Calculated properties

| Formula | Space group | System | Functional | Remark | Result | measured |
|---|---|---|---|---|---|---|
| an extra Na atom in amorphous Nb2O5 | - | charge +1, mean over cells | HSE06 on r²SCAN geometries | not checked against measurements; a learned potential made the glass | E_m for migration 10 Å away from the lowest-energy site 1.35 eV | - |
| aqueous cleavage of the Si-O bond of Si(OSiH3)2F-OSiH3 (a cluster model of SiO2) by water (helped by NH4⁺) | - | 3 further explicit waters, etchant at 1 mol/L, associative path | ωB97M-V/C-PCM//B3LYP-D4 | this method missed its lab check; the change with temperature is unreliable | per-bond log10 TST rate (rate in s⁻¹) for 1 M etchant at T = 80 °C -1.1 | - |
| N₂H₄* → 2 NH₂* on Br-precovered Mo(110) (6.2 Br/nm²) | - | 1.12 nm² cell | harmonic transition-state theory on r²SCAN+rVV10//rev-vdW-DF2 | the same calculation in rev-vdW-DF2 missed its lab check on clean surfaces' barriers | log10 k_fwd (s⁻¹) at 200 °C 7.0; log10 k_fwd (s⁻¹) at 300 °C 8.1; log10 k_fwd (s⁻¹) at 400 °C 8.9; log10(k_rev/s⁻¹) at 300 °C, per site at unit coverages -15.8 | - |
| Si(100)-(2×1), with one H on each dimer atom | - | reaction Si-H* + AlMe3 → Si-AlMe2* + CH4 (ligand exchange on a hydrogen-ended surface), 1.18 nm² cell | ωB97M-V//r²SCAN+rVV10 with a CCSD(T) cluster correction | not checked against measurements | forward reaction barrier from the adsorbed state 1.21 eV; transition-state energy relative to the separated reactants 0.68 eV; reverse barrier from the adsorbed products 1.62 eV; overall barrier height, largest energy difference between any state and a later, higher one, counting desorption 1.21 eV | - |
| thermal ALD of Ir on Ir(111) from IrCp(CO)2, then CH3CH2I, then H2 | - | doses: 10 Pa for 2 s then 100 Pa for 10 s then 100 Pa for 10 s, with 5 s purges | a mean-field microkinetic model on r²SCAN+rVV10//rev-vdW-DF2 (worse than guessing on published processes) | this model missed its lab check; the precursor already loosens a ligand as it lands; the model has no sink for the precursor's carbon, so any that stays limits growth; self-limited growth | net growth per cycle (GPC) of Ir at 300 °C 2.4 atoms/nm²; net growth per cycle (GPC) of Ir at 400 °C 4.2 atoms/nm² | - |
| process CFCl₂I(g) + e⁻ → CFCl₂(g) + I⁺(g) + 2e⁻ | - | - | ωB97M-V//ωB97X-D3(BJ) | - | thermochemical threshold at 0 K 12.14 eV | - |
| Si-rich hydrogenated amorphous silicon nitride (a-SiN:H, 13 at.% H, Si₅₂N₅₆H₁₆ supercell) | - | reaction Si-N + NH3 → Si-NH2 + H-N of one molecule with one Si-N bond, at one 1.75 Å bond picked for a low transition state, with the attacked Si bonded to 3 N and 1 Si, and the leaving N to 1 H and 2 Si at angles of 109° and 123° to the bond | r²SCAN+rVV10 | not checked against measurements; the glass is a bond-switching model | ΔE(free molecule + empty glass → pre-reaction complex) -0.96 eV | - |
| Al₂O₃(0001) (α phase, clean surface) | - | Br atom (in Br3Si; bonded to Si, and to Al of the surface; one of 3 alike) of reacted SiBr4 (split into Br3Si (on Al and O) and Br (on Al)), coverage 0.73 per nm² | HSE06 ΔSCF on r²SCAN+rVV10 geometries | its lab check passed, but had no case like this; other products may be lower | Br 3d5/2 core-level binding energy (CLBE, from the surface's pre-adsorption vacuum level, aligned to one measured peak) 75.15 eV | - |
| anatase TiO₂:Ca,H (1 Ca replacing Ti, 2 interstitial H, 16-formula-unit cell) | - | lowest arrangement found, stress-free | PBEsol | the same calculation in r2SCAN+rVV10 missed its lab check; the rutile cell can't hold a distortion that may lower it; these methods wrongly put other TiO2 phases below rutile | total energy referenced to the rutile polymorph -49.9 meV per formula unit | - |
| the gas-phase reaction Ir(MeCp)(CO)2 + H2 → IrH(CO)2 + MeCpH | - | - | ωB97M(2)//PBE0-D3(BJ) | not checked against measurements | enthalpy change of the reaction at 298 K 237.5 kJ mol⁻¹ | - |
| α-cristobalite SiO₂(101) surface with 4.9 single silanol groups per nm² | - | C atom (in a molecule with no bond to the surface; bonded to H, 2 C and Ru; C-C 1.44 to 1.52 Å, C-Ru 2.16 Å; one of 4 alike) of intact adsorbed (benzene)(1,3-cyclohexadiene)ruthenium, coverage 0.61 per nm² | HSE06 ΔSCF on r²SCAN+rVV10 geometries | not checked against measurements | core-level C 1s binding-energy shift (relative to C bonded to H, 2 C and Ru in gaseous Ru(C6H6)(chd), 1.43, 1.52 and 2.16 Å from its heavy neighbours) 0.24 eV | - |
| amorphous Ta2O5 with 4.7 OH per nm² | - | reaction O-H* + HfCl4 → O-HfCl3* + HCl at a full inhibitor layer of ethanol (bound by EtOH + OH* → C2H5O* + H2O; 4.7 per nm²), less one molecule per cell,, 1.27 nm² cell | HSE06-D3(BJ)//r²SCAN+rVV10 | not checked against measurements; one patch of a glass that a learned potential made; the slab has a lower form | transition-state energy relative to the separated reactants -1.07 eV; transition-state energy relative to the adsorbed state 0.34 eV; TS energy on the inhibited surface relative to that on the uninhibited surface, each at its best site 0.49 eV; reaction energy before product desorption, relative to the separated reactants -1.56 eV; reaction energy from the separated reactants to the separated products -1.56 eV | - |
| tetragonal WSi₂ (tungsten disilicide) | I4/mmm | (112) surface, outer planes as cut: W/Si/Si/W at depths of 0.0/0.7/1.3/2.0 Å, axes: 3.2 × 3.2 × 7.9 Å | r²SCAN+rVV10//rev-vdW-DF2 | not checked against measurements | E_vac − E_F 3.90 eV | WSi2 (I4/mmm): work function 4.7 eV (approximate mid-value of reported values) |
| third transition state in the aqueous cleavage of the Si-Ge bond of SiF3-GeH3 (a cluster model of SiGe) by F⁻ | - | 3 further explicit waters, etchant at 1 mol/L, associative path; at this point: Si-Ge breaks | ωB97M-V/SMD//B3LYP-D4 | - | Si(central)–Ge(leaving) Wiberg index 0.08; net atomic charge of the silicon centre from intrinsic atomic orbitals 2.05 e; IAO atomic charge on the departing Ge atom -0.38 e | - |
| single Gd adatom on the Ag(111) surface | - | - | RPBE | the same calculation in r2SCAN+rVV10 missed its lab check on barriers | hopping barrier along the easiest diffusion direction 0.009 eV | - |
| gas-phase reaction MoOCl4 + Si(OH)(OSiH3)3 → MoO(OH)Cl3 + SiCl(OSiH3)3 | - | second reactant: a molecular model of a lone silanol; surface modeled: silica | transition-state theory with Eckart tunneling on PBE0-D3(BJ)//ωB97X-D3(BJ) | not checked against measurements | log10(k_∞/cm³ molecule⁻¹ s⁻¹) at 100 °C -25.5; log10(k_∞/cm³ molecule⁻¹ s⁻¹) at 200 °C -23.8; log10(k_∞/cm³ molecule⁻¹ s⁻¹) at 300 °C -22.6; log10(k_∞/cm³ molecule⁻¹ s⁻¹) at 400 °C -21.8 | - |